Simulation summary

C10H12N2S4 (P-1, no. 2) by rVV10 → theoretical bandgap energy 2.7 eV
GaIn3P3As (P3m1, no. 156) by r2SCAN → a-axis lattice constant 4.122 Å, c-axis lattice parameter 13.62 Å, theoretical density 4.824 g/cm^3, mean NN distance 2.498 Å
CuCoTi2 (I4/mmm, no. 139) by LDA (remark: doubtful: it includes the strain energy of another functional's geometry) → formation energy per atom -0.1 eV atom⁻¹
Nb2W3Mo4 (P-3m1) by r2SCAN → volume 16 Å3/atom
SnZr2S6 (P-3m1, no. 164) by HSE06+D3 → volume 23 Å3/atom
TiCu2MgS4 (I-4, no. 82) by PBEsol+SOC → theoretical bandgap energy 0.9 eV
GaScAg4B2S8 (C2, no. 5) by r2SCAN → volume 19 Å3/atom
tetragonal barium molybdate by evGW0@r2SCAN → theoretical bandgap energy 7.0 eV [measured: optical gap 4.5 eV (scheelite, powder, ball-milled 5 h at 500 rpm, crystallite size 24 nm, UV-Vis absorption)]
SnW3 (Pm-3n, no. 223) by PBEsol → electronic density of states near the Fermi level (within about 0.2 eV) 0.489 states/eV per atom, polycrystalline shear modulus in the Voigt-Reuss-Hill approximation 117.0 GPa, polycrystalline Young's modulus (Hill) 305.7 GPa, elastic constant C11 488.6 GPa, elastic constant C12 150.3 GPa, elastic constant C44 91.11 GPa
Sr2MgCd3 (Cm) by PBEsol → lowest zone-center optical phonon frequency (negative if imaginary) 63.07 cm-1
InTiSc2 (P4/mmm, no. 123) by HSE06 → θD from the mean sound velocity 348.6 K
Ni4Pd4Fe (I4/mmm, no. 139), under biaxial strain of -1.5% in the (110) plane by r2SCAN → net spin moment 0.8 μB per atom
Ni5Pt3 (I-4m2, no. 119) by PBEsol → shear sound speed (polycrystalline) 2.555 km/s, θD from the mean sound velocity 369.2 K
MnRhAsO (Pmmn), spins up-down-up-down by PBEsol → mean NN distance 2.205 Å
Cr5Mn (Cmmm, no. 65) by PBEsol → lowest zone-center optical phonon frequency (negative if imaginary) 139.9 cm-1
ZrPdAuTl (F-43m) by RPA@r2SCAN → formation energy per atom -0.4 eV atom⁻¹
PdIrSi2 (Pmc2_1, no. 26) by r2SCAN (remark: doubtful: the average over energy may be far from the value at the Fermi level itself, and can even change the other way) → electronic density of states near the Fermi level (within about 0.2 eV) 0.204 states/eV per atom
Sn4Ge4SeSTe6 (Pm, no. 6) by r2SCAN → theoretical minimum direct band gap 0.549 eV
NiGdO2 (R-3m, no. 166) by MACE-MPA-0 (machine-learned potential) (remark: without LO-TO splitting) → ω_max(Γ) 597 cm-1
ZrPb5BaO8 (Immm, no. 71) by MACE-MPA-0 (machine-learned potential) → B0 82 GPa
FeLiNa2H6 (P-3m1, no. 164) by MACE-MPA-0 (machine-learned potential) → elastic constant C44 5.66 GPa, Poisson's ratio νH in the Hill approximation 0.283, longitudinal wave velocity of the polycrystalline aggregate 5.313 km/s, shear sound speed (polycrystalline) 2.921 km/s, θD from the mean sound velocity 437.1 K
Ir2Mo5VZr4 (Amm2, no. 38) by r2SCAN → volume 18 Å3/atom
Au3CoKC6N6 (P312, no. 149) by r2SCAN (remark: doubtful: the run may have ended in a false, metastable or unconverged electronic or spin state) → net spin moment 0.1 μB per atom
Ni2La3 (I4/mmm, no. 139) by PBEsol (remark: without LO-TO splitting) → ω_max(Γ) 113 cm-1